Relaxed structures from a DFT study of S on Si's site next to Zn on Si's site in Si (Fd-3m)

They can include metastable forms and reference structures, such as a clean host or a free molecule. Learned potentials proposed many of the starting structures, and made any amorphous part.

A periodic cell (SSi254Zn), relaxed in DD-r2SCAN (8.5% exact exchange):
256
Lattice="-10.8755 10.8755 10.8755 10.8755 -10.8755 10.8755 10.8755 10.8755 -10.8755" pbc="T T T"
Si 9.515 9.516 -9.514
Si 8.156 10.878 -8.157
Si 12.233 9.512 -6.795
Si 8.145 8.156 -5.448
Si 5.442 10.877 -5.433
Si 5.436 16.292 -5.418
Si 4.083 4.08 -4.076
Si 6.795 6.795 -4.081
Si 12.232 6.793 -4.078
Si 4.078 9.518 -4.077
Si 9.504 9.512 -4.093
Si 6.806 12.234 -4.068
Si 4.082 14.939 -4.066
Si 16.311 2.726 -2.714
Si 8.153 5.434 -2.722
Si 13.599 5.436 -2.721
Si 5.437 8.155 -2.721
Si 10.855 8.157 -2.74
Si 2.716 10.875 -2.718
Si 8.169 10.871 -2.709
Si 5.438 13.584 -2.708
Si 4.078 1.36 -1.354
Si 14.952 1.363 -1.359
Si 20.387 1.362 -1.353
Si 1.357 4.083 -1.353
Si 6.795 4.075 -1.361
Si 12.232 4.078 -1.364
Si 4.078 6.796 -1.361
Si 9.516 6.791 -1.366
Si 6.797 9.515 -1.359
Si 12.235 9.476 -1.382
Si 4.076 12.23 -1.354
Si 14.924 6.808 -1.348
Si -0.002 0.001 0.004
Si 5.436 -0.004 0.002
Si 16.315 0.004 -0.002
Si 2.717 2.72 0.004
Si 8.145 2.708 -0.001
Si 13.594 2.723 0
Si 5.437 5.435 -0.001
Si 10.855 5.416 0.001
Si 8.154 8.149 -0.008
Si 2.715 8.154 -0.002
Si 13.562 8.161 0.004
Si 10.899 10.833 0.003
Si 5.435 10.871 0.002
Si 2.717 13.599 -0.004
Si 8.157 13.589 0.003
Si 0.01 16.324 -0.001
Si 12.235 6.775 1.32
Si 4.08 -1.362 1.363
Si 9.515 -1.357 1.359
Si 14.956 -1.356 1.357
Si 1.362 1.356 1.363
Si 6.791 1.354 1.361
Si 12.233 1.362 1.355
Si 17.672 1.363 1.361
Si -1.356 4.075 1.364
Si 4.078 4.079 1.362
Si 9.504 4.063 1.355
Si 14.955 4.085 1.358
Si 1.356 6.798 1.361
Si 6.797 6.797 1.358
Si 4.075 9.513 1.357
Si 9.504 9.515 1.358
Si 1.357 12.236 1.355
Si 6.792 12.236 1.36
Si -1.345 14.966 1.355
Si 4.076 14.955 1.359
Si 1.364 17.678 1.361
Si 5.44 -2.721 2.723
Si 10.874 -2.716 2.72
Si 16.311 -2.717 2.715
Si 2.721 -0.003 2.722
Si 8.156 0 2.721
Si 13.597 0.003 2.716
Si 0.003 2.716 2.719
Si 5.442 2.723 2.721
Si 10.875 2.719 2.718
Si 16.313 2.723 2.719
Si 2.716 5.438 2.719
Si 8.17 5.448 2.714
Si 13.597 5.448 2.716
Si -0.005 8.156 2.719
Si 5.435 8.158 2.715
Si 10.899 8.159 2.676
Si 2.715 10.873 2.716
Si 8.148 10.875 2.718
Si -0.001 13.594 2.718
Si 5.434 13.595 2.72
Si 2.719 16.314 2.721
Si -0.005 19.028 2.721
Si 4.077 -4.078 4.082
Si 9.511 -4.072 4.081
Si 14.953 -4.073 4.079
Si 6.796 -1.358 4.082
Si 12.238 -1.356 4.075
Si 17.667 -1.358 4.073
Si -1.357 1.358 4.08
Si 4.082 1.36 4.081
Si 9.518 1.36 4.077
Si 14.958 1.362 4.079
Si -4.074 4.078 4.081
Si 1.36 4.076 4.08
Si 6.806 4.088 4.078
Si 12.243 4.082 4.07
Si -1.36 6.793 4.081
Si 4.076 6.802 4.073
Si 9.537 6.816 4.079
Si -4.056 9.476 4.078
Si 1.357 9.512 4.079
Si 6.792 9.516 4.079
Si 12.209 9.525 4.104
Si -1.363 12.226 4.07
Si 4.074 12.231 4.075
Si 9.495 12.239 4.083
Si 1.358 14.951 4.077
Si 6.79 14.958 4.081
Si -1.37 17.663 4.078
Si 5.435 -5.433 5.445
Si 10.866 -5.427 5.447
Si 2.718 -2.719 5.442
Si 8.152 -2.717 5.445
Si 13.593 -2.716 5.439
Si 0 -0.001 5.438
Si 5.437 0 5.442
Si 10.878 0 5.435
Si -2.717 2.717 5.44
Si 2.72 2.718 5.438
Si 8.159 2.721 5.436
Si 13.595 2.719 5.437
Si 0.002 5.435 5.44
Si 5.438 5.449 5.427
Si 10.882 5.438 5.431
Si 2.717 8.152 5.442
Si 8.157 8.159 5.433
Si -0.001 10.874 5.437
Si 5.434 10.877 5.439
Si -2.72 13.587 5.431
Si 2.719 13.591 5.435
Si -0.002 16.31 5.436
Si -2.698 8.157 5.458
Si 9.508 -6.79 6.805
Si 6.787 -4.069 6.81
Si 12.232 -4.072 6.802
Si 4.08 -1.361 6.804
Si 9.519 -1.355 6.794
Si 1.368 1.351 6.801
Si 6.801 1.362 6.797
Si 12.236 1.36 6.795
Si -1.356 4.075 6.801
Si 4.082 4.09 6.783
Si 9.519 4.082 6.794
Si -4.072 6.791 6.797
Si 1.36 6.788 6.807
Si 6.799 6.799 6.794
Si 12.234 6.816 6.776
Si -6.796 9.515 6.808
Si -1.345 9.512 6.809
Si 4.076 9.516 6.798
Si 9.513 9.51 6.799
Si -4.098 12.236 6.776
Si 1.358 12.234 6.795
Si 6.79 12.237 6.802
Si -1.364 14.95 6.794
Si 4.073 14.95 6.794
Si 5.436 2.738 8.136
Si 13.599 5.448 8.143
Si -2.73 10.871 8.143
Si 10.866 -8.148 8.167
Si 8.149 -5.43 8.164
Si 13.589 -5.438 8.156
Si 5.431 -2.713 8.179
Si 10.868 -2.717 8.161
Si 2.722 -0.004 8.167
Si 8.158 -0.005 8.155
Si 0.007 2.712 8.157
Si 10.877 2.721 8.154
Si -2.716 5.434 8.16
Si 2.723 5.424 8.167
Si 8.16 5.441 8.153
Si -5.43 8.149 8.159
Si 0.01 8.156 8.168
Si 5.439 8.157 8.154
Si 10.88 8.159 8.156
Si -8.156 10.875 8.165
Si 2.719 10.878 8.157
Si 8.157 10.88 8.156
Si -5.441 13.59 8.156
Si -0.003 13.592 8.154
Si 6.787 -6.785 9.526
Si 9.503 -4.069 9.526
Si 12.231 -1.358 9.517
Si 6.785 -1.33 9.527
Si -1.339 1.36 9.535
Si 4.118 1.359 9.494
Si 9.516 1.362 9.512
Si -4.077 4.075 9.518
Si 1.358 4.057 9.535
Si 6.803 4.078 9.51
Si 12.235 4.088 9.507
Si -6.797 6.797 9.516
Si -1.357 6.795 9.518
Si 4.079 6.797 9.516
Si 9.519 6.799 9.514
Si -9.517 9.516 9.521
Si -4.079 9.515 9.516
Si 1.364 9.518 9.522
Si 6.798 9.515 9.515
Si -1.37 12.234 9.507
Si 8.152 -8.149 10.878
Si 5.431 -5.415 10.882
Si 10.868 -5.433 10.878
Si 8.134 -2.713 10.882
Si 5.433 0.032 10.88
Si 10.87 0 10.876
Si 2.761 2.695 10.878
Si 8.177 2.738 10.876
Si -5.437 5.435 10.876
Si 0.004 5.437 10.878
Si 5.445 5.439 10.868
Si -8.153 8.158 10.878
Si -2.717 8.155 10.876
Si 2.723 8.159 10.877
Si 8.159 8.157 10.874
Si -0.005 10.877 10.871
Zn 4.143 -1.424 12.171
Si 9.509 -1.361 12.233
Si 1.333 1.385 12.244
Si 6.819 1.359 12.195
Si -1.362 4.08 12.23
Si 4.079 4.089 12.234
Si -4.078 6.796 12.235
Si 1.358 6.802 12.235
Si 6.797 6.797 12.234
Si 6.785 -4.067 12.265
Si 8.158 -5.44 13.589
Si 5.433 -2.715 13.626
Si 8.146 -0.004 13.591
Si -0.014 2.732 13.621
Si 5.435 2.695 13.552
Si -2.719 5.437 13.599
Si 2.719 5.446 13.594
Si 8.146 5.424 13.59
S 2.641 0.077 13.672
Si 4.118 -4.101 14.954
Si 4.069 1.385 14.98
Si 1.355 4.099 14.958
Si 6.778 4.057 14.955
Si 2.761 -2.716 16.29
Si -0.014 0.027 16.327
Si 5.435 -0.043 16.29
Si -2.73 2.728 16.322
Si 2.692 2.732 16.327
Si 5.435 5.437 16.309
Si 1.355 1.364 17.694

A periodic cell (SSi254Zn, charge +1, net moment 1 μB), relaxed in r2SCAN:
256
Lattice="-10.8885 10.8885 10.8885 10.8885 -10.8885 10.8885 10.8885 10.8885 -10.8885" pbc="T T T"
Si 9.528 9.527 -9.525
Si 10.885 8.163 -8.164
Si 8.168 10.888 -8.165
Si 6.804 9.529 -6.806
Si 12.248 9.525 -6.802
Si 10.886 5.442 -5.445
Si 8.162 8.165 -5.447
Si 5.448 10.888 -5.439
Si 5.445 16.323 -5.441
Si 4.089 4.087 -4.082
Si 6.803 6.805 -4.084
Si 12.248 6.803 -4.081
Si 4.083 9.529 -4.082
Si 9.524 9.525 -4.086
Si 6.812 12.25 -4.076
Si 16.329 2.723 -2.721
Si 8.16 5.44 -2.726
Si 13.61 5.435 -2.726
Si 5.442 8.166 -2.724
Si 10.88 8.162 -2.726
Si 2.721 10.888 -2.722
Si 8.178 10.885 -2.711
Si 5.446 13.608 -2.719
Si 4.083 1.361 -1.357
Si 14.97 1.361 -1.361
Si 20.414 1.36 -1.357
Si 1.362 4.085 -1.357
Si 6.802 4.08 -1.363
Si 12.244 4.078 -1.365
Si 17.691 4.083 -1.36
Si 4.084 6.804 -1.362
Si 9.522 6.798 -1.365
Si 14.95 6.804 -1.356
Si 1.361 9.528 -1.36
Si 6.802 9.528 -1.361
Si 12.262 9.495 -1.358
Si 4.08 12.25 -1.361
Si 0 0 0.003
Si 16.335 0.001 -0.002
Si 2.721 2.722 0.003
Si 8.15 2.707 -0.002
Si 13.606 2.719 -0.002
Si 19.053 2.722 0.001
Si 0 5.446 0.001
Si 5.442 5.441 -0.001
Si 10.855 5.41 -0.003
Si 16.326 5.443 -0.006
Si 13.579 8.118 0.024
Si 2.721 8.164 -0.002
Si 8.16 8.159 -0.007
Si 10.907 10.85 0.011
Si 0.002 10.892 -0.002
Si 5.441 10.888 -0.001
Si 2.722 13.618 -0.005
Si 8.165 13.608 0.002
Si 0.014 16.349 -0.002
Si 12.223 6.762 1.334
Si 4.084 -1.362 1.364
Si 9.524 -1.359 1.361
Si 14.973 -1.358 1.359
Si 1.363 1.359 1.363
Si 6.797 1.353 1.364
Si 12.245 1.359 1.358
Si 17.695 1.36 1.362
Si -1.357 4.079 1.358
Si 4.083 4.082 1.363
Si 9.507 4.061 1.36
Si 14.971 4.08 1.357
Si 1.362 6.804 1.362
Si 6.802 6.804 1.36
Si -1.358 9.528 1.357
Si 4.08 9.526 1.359
Si 9.509 9.527 1.361
Si 1.362 12.254 1.358
Si 6.797 12.253 1.36
Si -1.34 14.992 1.36
Si 4.081 14.975 1.361
Si 1.368 17.702 1.364
Si 5.445 -2.723 2.726
Si 10.885 -2.718 2.724
Si 16.333 -2.719 2.72
Si 2.723 -0.001 2.726
Si 8.163 -0.002 2.724
Si 13.611 0.001 2.719
Si 0.002 2.719 2.725
Si 5.447 2.725 2.724
Si 10.883 2.716 2.721
Si 16.331 2.719 2.72
Si -2.717 5.439 2.719
Si 2.722 5.442 2.724
Si 13.601 5.434 2.715
Si 8.175 5.452 2.718
Si 0.003 8.167 2.72
Si 5.441 8.166 2.72
Si 10.901 8.169 2.683
Si -2.713 10.897 2.715
Si 2.721 10.887 2.719
Si 8.153 10.89 2.722
Si 0.005 13.616 2.721
Si 5.439 13.614 2.724
Si 2.723 16.336 2.725
Si 4.082 -4.081 4.087
Si 9.521 -4.075 4.086
Si 14.971 -4.076 4.084
Si 6.803 -1.36 4.087
Si 12.251 -1.359 4.08
Si -1.359 1.36 4.086
Si 4.086 1.362 4.086
Si 9.526 1.358 4.084
Si 14.974 1.359 4.084
Si 1.362 4.08 4.086
Si 6.811 4.09 4.084
Si 12.248 4.076 4.08
Si -1.361 6.806 4.078
Si 4.081 6.806 4.083
Si 9.54 6.821 4.087
Si 14.976 6.794 4.064
Si 1.362 9.525 4.084
Si 6.798 9.527 4.083
Si 12.21 9.536 4.112
Si 4.08 12.247 4.08
Si -1.354 12.25 4.08
Si 9.501 12.256 4.088
Si 1.363 14.973 4.084
Si 6.797 14.978 4.086
Si -1.369 17.687 4.085
Si 16.329 -5.442 5.44
Si 2.721 -2.722 5.449
Si 13.61 -2.718 5.445
Si 5.443 0 5.449
Si 10.891 0 5.441
Si -2.72 2.72 5.446
Si 8.168 2.724 5.444
Si 13.61 2.718 5.444
Si 0.001 5.442 5.446
Si 5.446 5.448 5.441
Si 10.892 5.444 5.438
Si -2.713 8.165 5.448
Si 2.722 8.162 5.449
Si 8.163 8.169 5.44
Si 0.004 10.888 5.444
Si 5.439 10.889 5.444
Si -2.722 13.607 5.438
Si 2.722 13.607 5.441
Si 5.441 -5.439 5.452
Si 10.878 -5.431 5.454
Si 8.161 -2.719 5.452
Si 0.003 -0.002 5.45
Si 2.724 2.719 5.45
Si 8.152 13.621 5.454
Si 9.521 -6.799 6.81
Si 6.797 -4.076 6.817
Si 12.25 -4.077 6.808
Si 4.086 -1.364 6.812
Si 9.532 -1.359 6.802
Si 1.37 1.352 6.816
Si 6.808 1.362 6.807
Si 12.25 1.36 6.805
Si -1.361 4.082 6.807
Si 4.085 4.087 6.802
Si 9.528 4.086 6.804
Si 14.969 4.078 6.806
Si -4.084 6.806 6.798
Si 1.36 6.798 6.813
Si 6.805 6.807 6.804
Si 12.244 6.822 6.786
Si -6.807 9.528 6.817
Si -1.357 9.529 6.805
Si 4.081 9.527 6.806
Si 9.523 9.521 6.807
Si 1.362 12.249 6.805
Si 6.798 12.249 6.808
Si -4.1 12.255 6.786
Si -1.364 14.97 6.804
Si 4.08 14.966 6.802
Si 10.879 -8.158 8.176
Si 8.161 -5.44 8.172
Si 13.606 -5.444 8.166
Si 5.439 -2.717 8.188
Si 10.887 -2.719 8.168
Si 2.733 -0.011 8.186
Si 8.175 0 8.162
Si 0.006 2.716 8.169
Si 5.449 2.73 8.163
Si 10.893 2.726 8.163
Si -2.722 5.443 8.166
Si 2.725 5.432 8.178
Si 8.17 5.45 8.163
Si 13.614 5.457 8.153
Si -5.44 8.161 8.169
Si 0.002 8.164 8.169
Si 5.444 8.168 8.165
Si 10.891 8.171 8.165
Si -8.168 10.89 8.174
Si -2.736 10.884 8.153
Si 2.722 10.888 8.167
Si 8.165 10.893 8.166
Si -5.449 13.607 8.165
Si -0.005 13.605 8.163
Si 9.527 -4.081 9.529
Si 6.806 -1.34 9.532
Si 4.116 1.349 9.53
Si -1.344 1.364 9.546
Si 9.532 1.366 9.524
Si -4.084 4.084 9.526
Si 1.357 4.066 9.546
Si 6.812 4.088 9.524
Si 12.251 4.095 9.518
Si -6.805 6.806 9.527
Si -1.362 6.805 9.526
Si 4.082 6.808 9.527
Si 9.531 6.808 9.526
Si -9.528 9.527 9.532
Si -4.084 9.527 9.527
Si 1.36 9.53 9.528
Si 6.806 9.526 9.526
Si -1.373 12.248 9.518
Si 8.167 -2.716 10.883
Si 5.492 0.031 10.913
Si 2.761 2.703 10.899
Si 8.2 2.755 10.885
Si -5.444 5.444 10.889
Si 0.002 5.445 10.891
Si 5.451 5.451 10.882
Si -8.162 8.169 10.891
Si -2.722 8.166 10.889
Si 2.722 8.169 10.888
Si 8.169 8.168 10.887
Si -5.448 10.884 10.891
Si -0.008 10.888 10.883
Si 6.805 -4.083 12.239
Zn 4.115 -1.394 12.162
Si 6.848 1.387 12.223
Si -1.367 4.089 12.243
Si 4.084 4.102 12.25
Si -4.084 6.806 12.249
Si 1.357 6.813 12.249
Si 6.806 6.808 12.249
Si 1.324 1.398 12.259
Si 5.475 -2.753 13.632
Si -0.02 2.742 13.643
Si 5.441 2.71 13.572
Si -2.725 5.446 13.617
Si 8.158 5.436 13.606
Si 2.72 5.457 13.61
S 2.649 0.073 13.685
Si 6.804 -6.806 14.966
Si 6.816 -1.367 14.953
Si 4.074 1.4 15.001
Si 1.354 4.109 14.976
Si 6.79 4.07 14.976
Si 2.753 -2.71 16.313
Si -0.02 0.032 16.347
Si 5.432 -0.031 16.313
Si 2.69 2.742 16.347
Si 1.355 1.366 17.713

A periodic cell (SSi254Zn), relaxed in r2SCAN:
256
Lattice="-10.8885 10.8885 10.8885 10.8885 -10.8885 10.8885 10.8885 10.8885 -10.8885" pbc="T T T"
Si 9.525 9.527 -9.525
Si 8.165 10.891 -8.166
Si 12.247 9.523 -6.802
Si 8.154 8.165 -5.455
Si 5.447 10.89 -5.44
Si 5.442 16.312 -5.425
Si 4.088 4.085 -4.081
Si 6.803 6.803 -4.086
Si 12.246 6.801 -4.083
Si 4.083 9.53 -4.082
Si 9.515 9.523 -4.098
Si 6.814 12.249 -4.073
Si 4.087 14.957 -4.071
Si 16.33 2.729 -2.717
Si 8.162 5.441 -2.725
Si 13.615 5.443 -2.723
Si 5.442 8.165 -2.724
Si 10.868 8.167 -2.743
Si 2.719 10.888 -2.721
Si 8.178 10.883 -2.712
Si 5.444 13.6 -2.711
Si 4.082 1.362 -1.356
Si 14.97 1.364 -1.36
Si 20.41 1.363 -1.354
Si 1.358 4.088 -1.354
Si 6.803 4.08 -1.363
Si 12.246 4.083 -1.365
Si 4.083 6.804 -1.362
Si 9.527 6.799 -1.367
Si 6.805 9.526 -1.361
Si 12.249 9.488 -1.382
Si 4.08 12.244 -1.355
Si 14.941 6.817 -1.349
Si -0.002 0.001 0.004
Si 5.442 -0.004 0.003
Si 16.334 0.004 -0.002
Si 2.72 2.723 0.004
Si 8.154 2.711 0
Si 13.609 2.727 0
Si 5.442 5.442 -0.001
Si 10.868 5.423 0.002
Si 2.717 8.164 -0.002
Si 8.163 8.159 -0.007
Si 13.58 8.172 0.006
Si 10.911 10.846 0.003
Si 5.441 10.884 0.002
Si 2.72 13.615 -0.004
Si 8.166 13.606 0.003
Si 0.01 16.344 0
Si 5.444 16.33 0.001
Si 12.249 6.784 1.322
Si 4.085 -1.364 1.365
Si 9.525 -1.359 1.361
Si 14.973 -1.358 1.359
Si 1.363 1.358 1.365
Si 6.799 1.356 1.363
Si 12.247 1.363 1.357
Si 17.692 1.364 1.363
Si -1.359 4.08 1.366
Si 4.083 4.084 1.364
Si 9.515 4.068 1.357
Si 14.972 4.09 1.36
Si 1.357 6.806 1.362
Si 6.804 6.805 1.36
Si 4.079 9.525 1.359
Si 9.515 9.526 1.36
Si 1.358 12.251 1.357
Si 6.799 12.25 1.362
Si -1.347 14.983 1.357
Si 4.08 14.972 1.361
Si 1.365 17.699 1.363
Si 5.446 -2.725 2.726
Si 10.886 -2.719 2.724
Si 16.33 -2.72 2.718
Si 2.724 -0.003 2.726
Si 8.165 0 2.725
Si 13.612 0.003 2.72
Si 0.002 2.719 2.722
Si 5.447 2.726 2.724
Si 10.888 2.722 2.721
Si 16.332 2.727 2.723
Si 2.719 5.445 2.722
Si 8.178 5.454 2.717
Si 13.613 5.454 2.719
Si -0.006 8.166 2.723
Si 5.441 8.168 2.718
Si 10.911 8.169 2.68
Si 2.718 10.886 2.72
Si 8.157 10.887 2.722
Si -0.001 13.61 2.721
Si 5.44 13.612 2.724
Si 2.721 16.333 2.725
Si -0.005 19.051 2.724
Si 4.081 -4.083 4.087
Si 9.522 -4.077 4.086
Si 14.97 -4.078 4.084
Si 6.804 -1.36 4.087
Si 12.252 -1.358 4.08
Si 17.687 -1.359 4.078
Si -1.36 1.36 4.085
Si 4.086 1.362 4.086
Si 9.529 1.362 4.082
Si 14.975 1.363 4.085
Si -4.08 4.083 4.086
Si 1.361 4.081 4.085
Si 6.814 4.093 4.083
Si 12.257 4.086 4.075
Si -1.362 6.801 4.086
Si 4.08 6.811 4.078
Si 9.547 6.824 4.085
Si -4.063 9.488 4.083
Si 1.358 9.523 4.085
Si 6.799 9.528 4.084
Si 12.222 9.535 4.11
Si -1.365 12.241 4.075
Si 4.079 12.246 4.08
Si 9.506 12.254 4.088
Si 1.359 14.969 4.082
Si 6.798 14.976 4.086
Si -1.372 17.684 4.083
Si 2.721 -2.722 5.449
Si 13.608 -2.719 5.446
Si -0.001 -0.001 5.445
Si 5.443 0 5.449
Si 10.89 0 5.442
Si -2.721 2.72 5.446
Si 2.722 2.722 5.445
Si 8.168 2.724 5.443
Si 13.611 2.722 5.444
Si 0.001 5.442 5.446
Si 10.894 5.445 5.438
Si 5.444 5.455 5.434
Si 2.72 8.162 5.449
Si 8.166 8.169 5.44
Si -0.001 10.887 5.444
Si 5.44 10.89 5.446
Si -2.724 13.603 5.438
Si 2.721 13.608 5.442
Si -0.003 16.33 5.443
Si 5.441 -5.44 5.452
Si 10.879 -5.434 5.453
Si 8.161 -2.72 5.452
Si -2.703 8.167 5.464
Si 8.155 13.619 5.453
Si 9.519 -6.798 6.813
Si 6.795 -4.074 6.818
Si 12.246 -4.077 6.81
Si 4.084 -1.363 6.812
Si 9.53 -1.357 6.802
Si 1.368 1.353 6.809
Si 6.808 1.363 6.806
Si 12.25 1.362 6.803
Si -1.359 4.08 6.809
Si 4.087 4.095 6.791
Si 9.53 4.087 6.802
Si -4.078 6.799 6.805
Si 1.361 6.796 6.816
Si 6.806 6.807 6.803
Si 12.247 6.824 6.785
Si -6.805 9.526 6.817
Si -1.347 9.523 6.817
Si 4.08 9.527 6.806
Si 9.524 9.522 6.808
Si 1.359 12.248 6.803
Si -4.103 12.251 6.785
Si 6.798 12.252 6.81
Si -1.366 14.968 6.802
Si 4.078 14.968 6.802
Si 5.442 2.741 8.146
Si 10.879 -8.158 8.177
Si 8.158 -5.437 8.174
Si 13.605 -5.445 8.166
Si 5.437 -2.716 8.189
Si 10.88 -2.72 8.171
Si 2.725 -0.004 8.177
Si 8.167 -0.005 8.165
Si 0.006 2.715 8.167
Si 10.889 2.724 8.164
Si -2.72 5.441 8.17
Si 2.726 5.431 8.177
Si 8.169 5.447 8.163
Si 13.615 5.454 8.154
Si -5.438 8.159 8.169
Si 0.009 8.166 8.178
Si 5.444 8.167 8.164
Si 10.892 8.169 8.166
Si -8.167 10.887 8.175
Si -2.733 10.883 8.154
Si 2.721 10.891 8.167
Si 8.166 10.893 8.166
Si -5.448 13.606 8.166
Si -0.003 13.609 8.164
Si 6.795 -6.793 9.537
Si 9.514 -4.074 9.537
Si 12.245 -1.36 9.528
Si 6.793 -1.332 9.539
Si -1.342 1.362 9.546
Si 4.122 1.36 9.506
Si 9.526 1.363 9.524
Si -4.082 4.08 9.53
Si 1.359 4.063 9.546
Si 6.81 4.082 9.521
Si 12.249 4.093 9.518
Si -6.805 6.805 9.528
Si -1.359 6.803 9.53
Si 4.083 6.805 9.528
Si 9.529 6.807 9.526
Si -9.529 9.528 9.533
Si -4.084 9.526 9.528
Si 1.365 9.529 9.533
Si 6.805 9.527 9.527
Si -1.372 12.249 9.518
Si 8.161 -8.159 10.891
Si 5.437 -5.422 10.895
Si 10.88 -5.44 10.891
Si 8.143 -2.716 10.895
Si 5.437 0.029 10.895
Si 10.883 0 10.889
Si 2.763 2.699 10.891
Si 8.186 2.741 10.89
Si 0.004 5.443 10.891
Si 5.451 5.446 10.881
Si -8.163 8.168 10.891
Si -2.721 8.165 10.89
Si 2.725 8.169 10.89
Si 8.168 8.167 10.888
Si -0.005 10.89 10.885
Zn 4.146 -1.426 12.185
Si 9.52 -1.363 12.248
Si 6.826 1.36 12.211
Si -1.364 4.085 12.244
Si 4.084 4.094 12.248
Si -4.083 6.804 12.249
Si 6.804 6.805 12.249
Si 6.793 -4.072 12.279
Si 1.334 1.387 12.258
Si 1.359 6.81 12.25
Si 8.167 -5.446 13.606
Si 5.437 -2.716 13.64
Si 8.155 -0.004 13.608
Si -0.014 2.735 13.637
Si 5.441 2.699 13.569
Si -2.723 5.444 13.616
Si 8.155 5.431 13.606
Si 2.722 5.452 13.61
S 2.648 0.072 13.684
Si 4.122 -4.105 14.971
Si 4.074 1.387 14.999
Si 1.356 4.104 14.976
Si 6.786 4.063 14.973
Si 2.764 -2.72 16.31
Si -0.014 0.026 16.346
Si 5.441 -0.042 16.31
Si 2.695 2.735 16.346
Si 5.441 5.443 16.328
Si 1.356 1.365 17.715
